Formula	System	Method	Remark	Result
As-vacancy defect near the interface of pseudomorphically strained Al0.25Ga0.75As on GaAs(001)	7.8 Å into the Al0.25Ga0.75As from interface 2, at a site bonded to 1 Al + 3 Ga	DFT-HSE06	one site in one model; a metastable level; this method missed its lab check; includes rebonding	defect level above the GaAs VBM for a change of charge from 0 to -1 with atoms frozen in the initial-state geometry 0.94 eV; E(q = -1, geometry of q = 0) − E(q = -1, relaxed geometry) 0.32 eV; defect level above the GaAs VBM for a change of charge from -1 to 0 with atoms frozen in the initial-state geometry 0.08 eV; E(q = 0, geometry of q = -1) − E(q = 0, relaxed geometry) 0.54 eV; configuration coordinate displacement ΔQ for the 0/-1 transition 12.3 amu^½ Å
As-vacancy defect near the interface of pseudomorphically strained In0.5Ga0.5P on GaAs(001)	7.7 Å into the GaAs from interface 1, at a site bonded to 4 Ga	DFT-HSE06	one site in one model; a metastable level; this method missed its lab check	defect level above the GaAs VBM for a change of charge from +3 to +2 with atoms frozen in the initial-state geometry 0.42 eV; E(q = +2, geometry of q = +3) − E(q = +2, relaxed geometry) 0.33 eV; defect level above the GaAs VBM for a change of charge from +2 to +3 with atoms frozen in the initial-state geometry -0.33 eV; E(q = +3, geometry of q = +2) − E(q = +3, relaxed geometry) 0.42 eV; configuration coordinate displacement ΔQ for the +3/+2 transition 5.1 amu^½ Å
As vacancy in the interfacial region between HfO2 and the Ga-terminated GaAs(001) substrate	7.6 Å into the GaAs from interface 1, the upper cation-terminated (001) face of GaAs against HfO2, at a site bonded to 4 Ga	DFT-HSE06	one site in one model; a metastable level; this method missed its lab check	defect level above the GaAs VBM for a change of charge from +1 to 0 with atoms frozen in the initial-state geometry 1.18 eV; E(q = 0, geometry of q = +1) − E(q = 0, relaxed geometry) 0.50 eV; defect level above the GaAs VBM for a change of charge from 0 to +1 with atoms frozen in the initial-state geometry 0.23 eV; E(q = +1, geometry of q = 0) − E(q = +1, relaxed geometry) 0.44 eV; configuration coordinate displacement ΔQ for the +1/0 transition 6.1 amu^½ Å